First-principles data

Crystal  Space group  System  Functional  Computed minimum direct band gap [eV]
O6Si2Sn  C222  at 5 GPa  SCAN  3.961
SrCaS2O8  R-3  -1.6% uniaxial strain along [0001]  HSE12  8.660
ordered Ba0.5Sr0.5Al2O4  P-31m  -  MS2  4.866
Nb2O8Pb3  R-3m  on the lattice of Ba3Nb2O8  optB88-vdW  3.255